DFT results

Compound; Symmetry; System; Method; Average distance between the defect O and its 2 neighbouring Ge atoms in a supercell of 64 lattice sites sampled at a single k-point [Å]; Average distance between the defect C and its 4 neighbouring Ge atoms in a supercell of 64 lattice sites sampled at a single k-point [Å]
diamond-cubic germanium; Fd3̄m; carbon–oxygen defect pair (C(Ge)–Oᵢ), defect charge 0, Cs point symmetry, lattice constants taken from experiment; HSE06; 1.757; 2.078